First-principles data

hcp Ca, orientation-averaged, single crystal, diffuse surface scattering (p = 0)
functional: r2SCAN + a Boltzmann size-effect model
electrical resistivity as a 5 nm thin film at 295 K: 23.9 micro-ohm cm
electrical resistivity as a 10 nm thin film at 295 K: 16.7 micro-ohm cm
electrical resistivity as a 20 nm thin film at 295 K: 12.6 micro-ohm cm
electrical resistivity as a 50 nm thin film at 295 K: 9.89 micro-ohm cm

hydroxylated (0001) surface of α-Al2O3 with a bridging OH density of 15.3 nm⁻², Si atom (in C8H11O2Si; bonded to 2 O and C, and to O of the surface) of the adsorbed product of the step O-H* + SiPh(OMe)3 → O-SiPh(OMe)2* + MeOH, surface coverage 0.73 nm⁻²
functional: PBEsol ΔSCF on r2SCAN+rVV10 geometries
remark: its lab check passed, but had no case like this; the product may have lower forms
silicon 2p3/2 ionisation energy referred to the adsorbate-free surface's vacuum level after calibration against a single measured line: 106.18 eV